Calculated properties

With HSE06, we obtain for Bi12AuTa3O28 (P1) a calculated least direct gap of 2.58 eV, a calculated band gap with spin-orbit coupling of 2.43 eV, a density of 9.21 g/cm³ and an energy above competing phases of 26 meV/atom.
Calculations on DyS2Tl (R-3m) (start: r²SCAN) with G0W0 from r²SCAN (remark: 4f levels left out) yield a least direct gap by G0W0 from r2SCAN of 3.70 eV and an excess of the least direct gap over the band gap by G0W0 from r2SCAN of 1.14 eV.